Calculated properties

Within DD-PBE0 on HSE06 geometries, a calcium–aluminum defect pair (Ca_Ga–Al_Ga) in wurtzite GaN (charge 0, spin 1/2, about C1 symmetry, nucleus: Ga with 4 N at 1.93 to 1.95 Å, 3.38 Å from the atom with the most spin) is found to have a quadrupole coupling eQVzz/h of ⁶⁹Ga of -3.80 MHz and a net spin on the atom (in its Voronoi cell) of -0.002 electrons.